DLPNO-CCSD(T)/CBS//B3LYP-D4 plus ωB97M-V/SMD solvation gives bond-breaking attack by two HF on the Si–C bond of the low-k SiOCH model cluster Si(OH)3–CH3 in water (explicit solvation by 3 extra waters, 1 molar etchant in preassociated form, associative channel) (remark: this method missed its lab check) a Gibbs free energy barrier at 25 °C (largest rise from the reactants or any preceding minimum) of 179.5 kJ mol⁻¹ and a per-bond log10 TST rate (rate in s⁻¹) for 1 M preassociated etchant at T = 25 °C of -18.7.

ωB97M-V/SMD//B3LYP-D4 gives the aqueous cleavage of the Si-N bond of Si(NHSiH3)(OH)2-NHSiH3 (a cluster model of silicon nitride) by HF2⁻ (3 further explicit waters, etchant at 1 mol/L, an alternative to the lowest path found, associative path) (remark: this method missed its lab check; ωB97M-V's Si-N barriers are far below those from measured etch rates) a Gibbs free energy barrier at 25 °C (largest rise from the reactants or any preceding minimum) of 55.5 kJ mol⁻¹.

PBE0-D3(BJ)/SMD//B3LYP-D4 gives Si-Si bond cleavage in Si(SiH3)2(OH)-SiH3 (a cluster model of silicon) by F⁻ in aqueous solution (1 further explicit water, etchant at 1 mol/L, associative path) (remark: this method missed its lab check; B3LYP-D4 and ωB97M-V disagree, so the saddle may be misplaced; with so few waters the separated reactants lie too high, so the etchant seems too reactive) a Gibbs free energy barrier at 25 °C (largest rise from the reactants or any preceding minimum) of 42.2 kJ mol⁻¹ and a lg(k/s⁻¹) per bond from Eyring theory at 25 °C and c(etchant) = 1 mol/L of 5.4.

ωB97M-V/C-PCM//B3LYP-D4 predicts that NH3-promoted Si–N hydrolysis of the silicon nitride model cluster Si(NH2)2F-NHSiH3 in water (1 M etchant, 3 more waters treated explicitly, associative channel) (remark: this method missed its lab check; probably overstates the barrier, as another protonated group would leave first; another path, with a much lower barrier, may be taken instead; ωB97M-V's Si-N barriers are far below those from measured etch rates) has a Gibbs free energy barrier at 25 °C (largest rise from the reactants or any preceding minimum) of 60.5 kJ mol⁻¹ and a lg(k/s⁻¹) per bond from Eyring theory at 25 °C and c(etchant) = 1 mol/L of 2.2.

ωB97M-V/SMD//B3LYP-D4 predicts that the breaking of the Si-N bond by HF2⁻(aq) in SiN_x modeled as the cluster Si(NHSiH3)2F-NHSiH3 (1 M etchant, 3 more waters treated explicitly, associative channel) (remark: this method missed its lab check; ωB97M-V's Si-N barriers are far below those from measured etch rates) has a Gibbs free energy barrier at 25 °C (largest rise from the reactants or any preceding minimum) of 37.5 kJ mol⁻¹, a lg(k/s⁻¹) per bond from Eyring theory at 25 °C and c(etchant) = 1 mol/L of 6.2 and a log10 of the dilute-limit bimolecular TST rate constant per bond in M⁻¹ s⁻¹ at 25 °C of 6.2.

r2SCAN-D4/SMD//B3LYP-D4 gives the aqueous oxidation of the Ge-Ge bond of GeH(GeH3)(SiH3)-GeH3 (a cluster model of SiGe) by peracetic acid (extra explicit H2O: 3, etchant: 1 mol/L, mechanism: one-step oxidation) (remark: this method missed its lab check; B3LYP-D4 and ωB97M-V disagree, so the saddle may be misplaced; ωB97M-V's barriers for Ge and SiGe are far above those from measured etch rates) a Gibbs free energy barrier at 25 °C (largest rise from the reactants or any preceding minimum) of 95.6 kJ mol⁻¹ and a lg(k/s⁻¹) per bond from Eyring theory at 25 °C and c(etchant) = 1 mol/L of -4.0.

ωB97M-V/SMD//B3LYP-D4 predicts that the aqueous cleavage of the Si-O bond of SiF3-OPO(OH)2 (a cluster model of phosphosilicate glass) by HF with H3O⁺ (explicit solvation by 3 extra waters, 1 molar etchant in preassociated form, associative channel) (remark: this method missed its lab check) has a Gibbs free energy barrier at 25 °C (largest rise from the reactants or any preceding minimum) of 28.4 kJ mol⁻¹ and a per-bond log10 TST rate (rate in s⁻¹) for 1 M preassociated etchant at T = 25 °C of 7.8.

ωB97M-V/SMD//B3LYP-D4 predicts that the wet-etch step in which aqueous F⁻ breaks the Si-H bond on silicon (modeled as the cluster SiH(SiH3)2-H) (1 further explicit water, etchant at 1 mol/L, associative path) (remark: this method missed its lab check; with so few waters the separated reactants lie too high, so the etchant seems too reactive) has a Gibbs free energy barrier at 25 °C (largest rise from the reactants or any preceding minimum) of 72.1 kJ mol⁻¹, a lg(k/s⁻¹) per bond from Eyring theory at 25 °C and c(etchant) = 1 mol/L of 0.2 and a log10 of the dilute-limit bimolecular TST rate constant per bond in M⁻¹ s⁻¹ at 25 °C of 0.2.

ωB97M-V/C-PCM//B3LYP-D4 predicts that Al–N bond cleavage in Al(OH)2(H2O)-NHAl(OH)2(H2O) (a cluster model of AlN) by HF2⁻ in aqueous solution (1 M etchant, 3 more waters treated explicitly, bond from the metal to the incoming group forms first) (remark: this method missed its lab check; the metal has fewer neighbors than in many solids, so may react far more easily than its film; the metal may hold too few waters; ωB97M-V's barriers on metals are below measured ones; forms with a further bridge, which can be much lower, were left out) has a Gibbs free energy barrier at 25 °C (largest rise from the reactants or any preceding minimum) of 48.6 kJ mol⁻¹ and a lg(k/s⁻¹) per bond from Eyring theory at 25 °C and c(etchant) = 1 mol/L of 4.3.

DLPNO-CCSD(T)/CBS//B3LYP-D4 plus ωB97M-V/SMD solvation gives Si–Ge bond cleavage in SiHF2-GeH3 (a cluster model of SiGe) by OH⁻ in aqueous solution (with 3 extra explicit water molecules and 1 M etchant, via an associative route other than the lowest route identified) (remark: this method missed its lab check; rough, as a constrained structure stands in for a saddle; ωB97M-V's barriers for Ge and SiGe are far above those from measured etch rates) a Gibbs free energy barrier at 25 °C (largest rise from the reactants or any preceding minimum) of 45.1 kJ mol⁻¹.

ωB97M-V/C-PCM//B3LYP-D4 gives the aqueous cleavage of the Si-N bond of Si(CH2SiH3)(OH)2-NHSiH3 (a cluster model of SiCN) by H3PO4 (3 further explicit waters, etchant at 1 mol/L, associative path) (remark: this method missed its lab check; ωB97M-V's Si-N barriers are far below those from measured etch rates) a Gibbs free energy barrier at 25 °C (largest rise from the reactants or any preceding minimum) of 42.9 kJ mol⁻¹ and a lg(k/s⁻¹) per bond from Eyring theory at 25 °C and c(etchant) = 1 mol/L of 5.3.

LC-ωPBE-D3(BJ)/SMD//B3LYP-D4 gives the aqueous cleavage of the Hf-O bond of Hf(OH)3-OHf(OH)3 (a cluster model of HfO2) by F⁻ (1 further explicit water, etchant at 1 mol/L, a path on which the metal first binds the new group) (remark: this method missed its lab check; the metal has fewer neighbors than in many solids, so may react far more easily than its film; the metal may hold too few waters; with so few waters the separated reactants lie too high, so the etchant seems too reactive; ωB97M-V's barriers on metals are below measured ones; forms with a further bridge, which can be much lower, were left out) a Gibbs free energy barrier at 25 °C (largest rise from the reactants or any preceding minimum) of 64.5 kJ mol⁻¹ and a lg(k/s⁻¹) per bond from Eyring theory at 25 °C and c(etchant) = 1 mol/L of 1.5.